the (101̄1) rhombohedral Co₃Ge₂ surface (R3̄m, rhombohedral) (CoGe-terminated, with Ge beneath) was studied in r2SCAN, where its E_vac − EF equals 4.68 eV. Within r2SCAN with HSE06 band edges, interstitial Fe in C (Fd-3m) is found to have a zero-phonon line for hole capture in charge state -1 of 3.52 eV, a Franck–Condon relaxation energy on hole trapping by the -1 charge state of 0.12 eV, an avg. phonon energy (h⁺ capture at q = -1) of 108 meV, a Huang–Rhys factor S (lower bound, hole capture, q = -1) of 1.1, a classical activation energy for non-radiative capture of a hole by the defect with charge -1 of 25.22 eV and a luminescence band maximum for radiative capture of a hole by the defect with charge -1 of 3.41 eV. Within r2SCAN, the (211) spinel MgIn₂S₄ surface (terminated by a half-occupied layer of In₂S₄, with S beneath) is found to have an occupied surface-state energy relative to the VBM of 1.69 eV and a directionally averaged tensile surface stress of -0.9 N/m. Within r2SCAN, the (10-11) surface of CaIn2P2 (P63/mmc) (ending in half a plane of CaIn2 over In, from the bulk band edges) is found to have a valence band maximum below the vacuum level of 2.94 eV. Within r2SCAN+rVV10, the (010) orthorhombic Ba₂SbTeSe₅ surface (Cmc2₁, orthorhombic) (Se-terminated, with Te and Se beneath) is found to have a Δz of surface Se (positive away from the slab center) of -0.29 Å. Within r2SCAN with HSE06 band edges, the oxygen vacancy in trigonal Ba₂(BO₃)Br (P3̄m1, trigonal) (under the most favorable growth conditions for the defect) (remark: further charges may be stable) is found to have a formation energy for EF in the middle of the band gap of 0.35 eV. Within r2SCAN, the (301) tetragonal MnIr₈ surface (I4/mmm, tetragonal) (MnIr₈-terminated, with MnIr₈ beneath) is found to have a μ_loc (topmost Ir atoms) of 0.20 Bohr magnetons and a μ_loc (topmost Mn atoms) of 3.93 Bohr magnetons. Within r2SCAN, triclinic In₄Sn₃O₁₂ (P1, triclinic) is found to have a mean atomic volume of 12.2 Å³/atom. Within r2SCAN, the (001) surface of CeAg2Ge2 (I4/mmm) (ending in half a plane of Ag over Ge) is found to have a directionally averaged tensile surface stress of 0.0 N/m. Within r2SCAN+rVV10, the (100) monoclinic Tl₂Hg₃S₄ surface (C2/c, monoclinic) (TlS-terminated, with S beneath) is found to have a directionally averaged tensile surface stress of 0.3 N/m. Within r2SCAN+rVV10, the (010) surface of Ta2NiS5 (Cmcm) (ending in 2 S over 2 S and S) is found to have a surface formation energy of 0.16 J m-2. Interstitial carbon diffusion in diamond-cubic Si (q=0) was studied in r2SCAN, where its E_mig for diffusion in three dimensions equals 0.65 eV. Within r2SCAN, a random alloy of Cu2ZnGeS3.583Se0.417 (I-42m) is found to have an average first-neighbour Cu–S interatomic distance of 2.28 Å, an average first-neighbour Cu–Se interatomic distance of 2.40 Å, an average first-neighbour Zn–S interatomic distance of 2.35 Å, an average first-neighbour Zn–Se interatomic distance of 2.45 Å, an average first-neighbour Ge–S interatomic distance of 2.26 Å and an average first-neighbour Ge–Se interatomic distance of 2.37 Å. The (10-10) surface of C40 CrSi2 (P6222) (ending in half a plane of Si over Si, from the bulk band edges) was studied in HSE06, where its electron affinity equals 3.29 eV. The oxygen vacancy in O3-NaRhO₂ was studied in r2SCAN with HSE06 band edges, where its (-/0) CTL above the VBM equals 2.43 eV, its (-/0) CTL below the CBM equals 0.79 eV, its (2-/-) CTL above the VBM equals 2.87 eV and its (2-/-) CTL below the CBM equals 0.35 eV. Within r2SCAN+rVV10, the (30-1) surface of HgCdSe2 (Cm) (ending in HgCdSe2 over HgCdSe2, from the bulk band edges) is found to have a valence band maximum below the vacuum level of 5.72 eV. Within HSE06, the mercury vacancy in tetragonal Ag₂HgSiS₄ (I4̄2m, tetragonal) (remark: further charges may be stable) is found to have a (0/2+) CTL above the VBM of 0.21 eV, a (0/2+) CTL below the CBM of 1.32 eV, a (2-/0) CTL above the VBM of 0.41 eV and a (2-/0) CTL below the CBM of 1.12 eV. P in dilute solid solution in tetragonal Nb₃Si₂ (P4/mbm, tetragonal) was studied in r2SCAN (remark: it replaces Si), where its E_sol at the solubility limit equals 0.68 eV and its volume change equals -1.7 Å³ per solute atom. Within r2SCAN+U, the (311̄) monoclinic Ca₂Mn₃O₈ surface (C2/m, monoclinic) (terminated by 2 O, with Mn beneath) is found to have a μ_loc (topmost Mn atoms) of 2.50 Bohr magnetons. The (11-20) surface of Fe6Ge2B (P-62m) (ending in Fe over 2 Fe, Fe and Ge2B) was studied in r2SCAN, where its E_vac − EF equals 4.37 eV. the (100) orthorhombic La₂Mg₄CoCu surface (Amm2, orthorhombic) (terminated by a half-occupied layer of LaCo, with Mg beneath) was studied in r2SCAN, where its surface formation energy equals 0.82 J m-2. Within r2SCAN, the (110) tetragonal SrCoZn₂Ga surface (P4/mmm, tetragonal) (terminated by 2 Zn, with SrCoGa beneath and, on the other side, SrCoGa-terminated, with 2 Zn beneath) is found to have an average surface energy of 1.08 J m-2 and an azimuthally averaged mean surface stress (tensile > 0) of 0.5 N/m. A nitrogen-for-oxygen substitution in ε-Bi₂O₃ (8e position (0.13, 0.06, 0.83), grown under conditions most conducive to this defect) was studied in r2SCAN with HSE06 band edges, where its formation energy at the VBM for charge state +3 equals -0.83 eV, its formation energy at the VBM for charge state +2 equals 0.45 eV, its formation energy at the VBM for charge state 0 equals 3.39 eV and its formation energy at the VBM for charge state -1 equals 4.64 eV. Within r2SCAN, the (011) orthorhombic La₂PdCu surface (Amm2, orthorhombic) (terminated by a half-occupied layer of La, with Cu beneath) is found to have an E_vac − EF of 2.76 eV. Within HSE06, the boron-tin pair (B_Ga–Sn_Ga) in zinc-blende GaAs (F4̄3m, cubic) (remark: shallow levels aren't counted) is found to have an only thermodynamically stable charge state of 1 e. Within r2SCAN, the (111) orthorhombic ordered Hf₁.₅Zr₀.₅Ga surface (Fmm2, orthorhombic) (Zr-terminated, with Ga beneath) is found to have an E_vac − EF of 3.58 eV. Within HSE06, the (100) monoclinic AlNbO₄ surface (O-terminated, with Nb beneath, from the bulk band edges) is found to have a valence band maximum below the vacuum level of 11.25 eV. The strontium vacancy in monoclinic SrHg₂O₂Cl₂ (P2₁/c, monoclinic) was studied in HSE06, where its (2-/0) CTL above the VBM equals 1.44 eV and its (2-/0) CTL below the CBM equals 1.64 eV. tetragonal LaFeP (P4/nmm, tetragonal) was studied in r2SCAN+rVV10, where its magnetic moment per atom equals 0.00 Bohr magnetons per atom. Within DD-RSH-CAM, a lanthanum-for-aluminum substitution in wurtzite AlN (P6₃mc, hexagonal) (remark: further charges may be stable) is found to have a (0/+) CTL above the VBM of 1.26 eV and a (0/+) CTL below the CBM of 5.21 eV. Within r2SCAN with HSE06 band edges, a tin-for-gallium substitution in alpha′-Ga₂S₃ (Cc, monoclinic) (4a site at (0, 0.07, 0)) is found to have a spectral width of the emission at T = 300 K (h⁺ capture, initial q = 0) of 0.48 eV. Within r2SCAN+rVV10, a small electron polaron in pyrite-type MgTe₂ is found to have a polaron self-trapping energy of 0.09 eV, an energy level below the conduction band minimum of 0.66 eV, a lattice deformation energy of 0.57 eV and a barrier height for site-to-site hopping of 0.09 eV.